Computed values

ZrNb4Mn5 (space group P4/mmm) was studied in r²SCAN, where its wavenumber of the lowest-lying optical phonon at the Brillouin zone centre (negative if imaginary) equals 60.64 cm-1.
Within HSE, AuV2S4 (1 1 0) (space group Imm2) (9.2 Å thick) is found to have a calculated bandgap of 0.00 eV.
Within LDA, a scandium substitutional on gallium in D03 GaFe3 (space group Fm-3m) (with 25% scandium) is found to have a density of electronic states g(E) within roughly 0.4 eV on either side of the Fermi level of 1.032 states/eV per atom, a degree of spin polarisation around E_F of -15.33 %, a total spin moment per cell of 22.84 Bohr magnetons and a largest atomic spin magnetic moment of 2.358 Bohr magnetons.
Within r²SCAN, Au4CuSn3 (space group P-6m2) is found to have an a of 4.194 Å and a cell length c of 11.28 Å.